| compound | symmetry | method | energy of formation [eV per atom] |
|---|---|---|---|
| InGa$_{3}$N$_{4}$ | No. 38 | PET-OMat-S (machine-learned potential) | -0.32 |